TaN (P-62m), Mn on N's site, rich limits set by the pure elements or spontaneous vacancies, ignoring other compounds
functional: r²SCAN
remark: not checked against measurements; may not be converged with the cell's size
solution energy (Ta-rich, Mn from bulk Mn): 4.71 eV
solution energy (N-rich, Mn from bulk Mn): 7.41 eV

Ta₄N₃ (I4/mmm), Si substituting for N (Si_N), vacancy-ordered rock-salt structure, the lowest of the inequivalent sites
functional: r²SCAN
remark: not checked against measurements; the ideal crystal is unstable in this method
solution energy (against bulk Si and N2): 5.66 eV

dinickel silicide (Pnma), La substituting for Ni (La_Ni), the lowest of the inequivalent sites, rich limits set by the pure elements or spontaneous vacancies, ignoring other compounds
functional: RPBE on r²SCAN geometries
remark: not checked against measurements
solution energy (Ni-rich, La from bulk La): 3.77 eV
solution energy (Si-rich, La from bulk La): 3.00 eV

NbN (P-6m2), Pt on Nb's site
functional: r²SCAN
remark: not checked against measurements
solution energy (against bulk Pt and bulk Nb): 4.78 eV

Ta₄N₅ (I4/m), O trapped at a vacancy of Ta, O next to 3 Ta and 1 N, host N displaced off the lattice sites, including the vacancy's formation, O taken from H2O with release of H2, removed Ta referred to the pure element
functional: r²SCAN+rVV10 on rescaled r²SCAN geometries
remark: not checked against measurements
solution energy (without zero-point energy): 4.45 eV
solution energy (with zero-point energy from r2SCAN): 4.22 eV

NbSi2 (P6222), interstitial Co
functional: r²SCAN
remark: not checked against measurements
solution energy (against bulk Co): 1.14 eV

a-WO₃, one He atom, at one cell's lowest site, centred 3.6 Å from the nearest atom of the undisturbed glass, closest contact He to O 3.58 Å
functional: PBE0-D3(BJ) on r²SCAN+rVV10 geometries
remark: not checked against measurements; a learned potential made the glass; bonds of the glass change; its cells are open ones, with large voids; counted from a lower form of the glass
solution energy (from the free gas, negative if bound): -0.02 eV

palladium silicide (P6̄2m), C interstitial (Cᵢ), most stable site, C next to 2 Si and 3 Pd, C taken from CH4 with release of H2
functional: RPBE on rescaled r²SCAN geometries
remark: not checked against measurements
solution energy (without zero-point energy): 3.85 eV
solution energy (with zero-point energy from r2SCAN): 3.29 eV

TiTaN₂ (I4₁/amd), F trapped at a vacancy of Ta, F next to 6 N and 2 Ta and 1 Ti, one Ti atom moved from its own site to a site of Ta, including the vacancy's formation, F taken from HF with release of H2, removed Ta referred to the pure element
functional: RPBE on rescaled r²SCAN geometries
remark: not checked against measurements; the real crystal is probably full of vacancies, unlike this ideal one
solution energy (without zero-point energy): 2.63 eV
solution energy (with zero-point energy from r2SCAN): 2.59 eV

extra Rh atom in organosilicate glass (SiCOH) with one methyl group to three Si, charge 0, mean over cells' lowest sites
functional: r²SCAN
remark: not checked against measurements; the glass is a bond-switching model
solution energy (against bulk Rh): 3.17 eV
solution energy (against a free Rh atom): -2.24 eV

additional lithium atom in the amorphous Ni₅₅W₄₅ matrix, relaxed from the largest voids, mean over sites
functional: PBEsol on r²SCAN geometries
remark: not checked against measurements; a learned potential made the glass
solution energy (against bulk Li): 0.76 eV

RhAl (Pm-3m), In on Al's site, rich limits set by the pure elements or spontaneous vacancies, ignoring other compounds
functional: RPBE on r²SCAN geometries
remark: not checked against measurements
solution energy (Rh-rich, In from bulk In): 0.10 eV
solution energy (Al-rich, In from bulk In): 1.68 eV

tungsten mononitride (Pm3̄m), O trapped at a vacancy of N, O next to 4 W, including the vacancy's formation, O taken from O2 gas, removed N referred to the pure element
functional: r²SCAN+rVV10 on rescaled r²SCAN geometries
remark: not checked against measurements
solution energy (without zero-point energy): -2.16 eV
solution energy (with zero-point energy from r2SCAN): -2.13 eV

platinum dialuminide (Fm3̄m), Os substituting for Al (Os_Al)
functional: r²SCAN
remark: not checked against measurements
solution energy (against bulk Os and bulk Al): 2.70 eV

a-InGaZnO₄, one Ar atom, at one cell's lowest site, centred 2.1 Å from the nearest atom of the undisturbed glass, closest contact Ar to O 2.70 Å
functional: r²SCAN+rVV10
remark: not checked against measurements; a learned potential made the glass; bonds of the glass change
solution energy (from the free gas, negative if bound): 1.61 eV
zero-point correction to the solution energy: 0.03 eV

an extra W atom in amorphous Ta2N, relaxed from the largest voids, mean over sites
functional: RPBE on r²SCAN geometries
remark: not checked against measurements; a learned potential made the glass; the glass settled further at some sites; an estimate, as the glass settled further at some sites
solution energy (against bulk W): 0.72 eV